the first transition state in the aqueous cleavage of the B-N bond of B(OH)2-NHSiH3 (a cluster model of SiBN) by HF with H3O⁺ (3 further explicit waters, etchant at 1 mol/L, its parts already together, associative path; at this point: B-F forms and H transfer) was studied in B3LYP-D4/C-PCM, where its B-N distance (bond to the leaving group) equals 1.548 Å, its magnitude of the imaginary frequency equals 222 cm-1, its B-F distance (forming bond) equals 2.135 Å and its angle between the forming bond and the bond to the leaving group equals 89 degrees.
the intermediate in the aqueous cleavage of the B-N bond of B(OH)2-NHSiH3 (a cluster model of SiBN) by HF with H3O⁺ (3 further explicit waters, etchant at 1 mol/L, its parts already together, associative path; at this point: adduct) was studied in B3LYP-D4/C-PCM, where its B-N distance (bond to the leaving group) equals 1.615 Å, its B-F distance (new bond) equals 1.423 Å and its angle between the new bond and the bond to the leaving group equals 106 degrees.
Within ωB97X-D3(BJ), the gas-phase ligand exchange BCl3 + Al(N(CH3)2)3 → BCl2N(CH3)2 + Al(N(CH3)2)2Cl is found to have a B-N distance (new bond in the first product) of 1.39 Å, a B-N Mayer bond order (new bond in the first product) of 1.48, a Hirshfeld charge on the B in the first product of 0.16 e, a Al-Cl distance (new bond in the second product) of 2.10 Å, a Al-Cl Mayer bond order (new bond in the second product) of 1.13 and a Hirshfeld charge on the Al in the second product of 0.57 e.
an intermediate of the gas-phase ligand exchange Cu(iPr-amd) + BH3 → CuH + BH2N(C(CH3)(NCH(CH3)2))(CH(CH3)2) (singlet, with both the old and the new bonds; iPr-amd: N,N'-diisopropylacetamidinate) was studied in ωB97X-D3(BJ), where its B-N distance (bond that the reaction forms) equals 1.56 Å and its B-N Mayer bond order (bond that the reaction forms) equals 0.84.
the second intermediate in the aqueous cleavage of the B-N bond of B(OH)2-NHBH2 (a cluster model of boron nitride) by acid hydrolysis with H3O⁺ (3 further explicit waters, etchant at 1 mol/L, associative path; at this point: adduct) was studied in B3LYP-D4/C-PCM, where its B-N distance (bond to the leaving group) equals 1.771 Å.
Within B3LYP-D4/C-PCM, the second transition state in the aqueous cleavage of the B-N bond of B(NH2)(OH)-NHB(NH2)2 (a cluster model of boron nitride) by HF2⁻ (3 further explicit waters, etchant at 1 mol/L, associative path; at this point: H transfer) is found to have a B-N distance (bond to the leaving group) of 1.557 Å and a magnitude of the imaginary frequency of 973 cm-1.
the first transition state in the aqueous cleavage of the B-N bond of B(OH)2-NHB(NH2)2 (a cluster model of boron nitride) by water (helped by H3PO4) (3 further explicit waters, etchant at 1 mol/L, associative path; at this point: B-O forms) was studied in B3LYP-D4/C-PCM, where its B-N distance (bond to the leaving group) equals 1.556 Å, its magnitude of the imaginary frequency equals 174 cm-1, its B-O distance (forming bond) equals 2.095 Å and its angle between the forming bond and the bond to the leaving group equals 91 degrees.
the third transition state in the aqueous cleavage of the B-N bond of B(OH)2-NHB(NH2)2 (a cluster model of boron nitride) by HF2⁻ (3 further explicit waters, etchant at 1 mol/L, associative path; at this point: B-N breaks) was studied in B3LYP-D4/C-PCM, where its B-N distance (bond to the leaving group) equals 2.300 Å and its magnitude of the imaginary frequency equals 167 cm-1.
the transition state of the gas-phase ligand exchange Si(CH3)3(N(CH3)2) + BH3 → SiH(CH3)3 + BH2N(CH3)2 (singlet path) was studied in ωB97X-D3(BJ), where its B-N distance (forming bond) equals 1.51 Å and its B-N Mayer bond order (forming bond) equals 0.90.
Within B3LYP-D4/C-PCM, the second transition state in the aqueous cleavage of the B-N bond of B(OH)2-NHB(NH2)2 (a cluster model of boron nitride) by OH⁻ (3 further explicit waters, etchant at 1 mol/L, associative path; at this point: H transfer) is found to have a B-N distance (bond to the leaving group) of 1.584 Å and a magnitude of the imaginary frequency of 1094 cm-1.
gaseous B(NH2)2 (name: diamidoboron) was studied in ωB97X-D3(BJ), where its B-N distance (center to ligand) equals 1.405 Å and its N-B-N angle equals 127 degrees.
Within B3LYP-D4/C-PCM, the fourth transition state in the aqueous cleavage of the B-N bond of B(OH)2-NHB(NH2)2 (a cluster model of boron nitride) by F⁻ (3 further explicit waters, etchant at 1 mol/L, associative path; at this point: B-N breaks) is found to have a B-N distance (bond to the leaving group) of 2.024 Å and a magnitude of the imaginary frequency of 273 cm-1.
The B-N interstitial pair in copper in Fm$\bar{3}$m, cubic (108 atoms in the defect-free supercell) was studied in DFT-r2SCAN, where its B-N distance (in the most stable configuration found) equals 1.37 Å.
Within ωB97X-D3(BJ), gaseous B(NH2) (name: amidoboron) is found to have a B-N distance of 1.376 Å.
Within B3LYP-D4/C-PCM, the second intermediate in the aqueous cleavage of the B-N bond of B(OH)2-NHBH2 (a cluster model of boron nitride) by HF with H3O⁺ (3 further explicit waters, etchant at 1 mol/L, its parts already together, associative path; at this point: adduct) is found to have a B-N distance (bond to the leaving group) of 1.500 Å, a B-F distance (new bond) of 1.414 Å and an angle between the new bond and the bond to the leaving group of 113 degrees.
the gas-phase reaction BCl3 + (CH3)2NNH2 → BCl2NHN(CH3)2 + HCl was studied in ωB97X-D3(BJ), where its B-N distance (new bond in the first product) equals 1.39 Å, its B-N Mayer bond order (new bond in the first product) equals 1.45, its Hirshfeld charge on the B in the first product equals 0.16 e, its H-Cl distance (new bond in the second product) equals 1.28 Å and its H-Cl Mayer bond order (new bond in the second product) equals 0.99.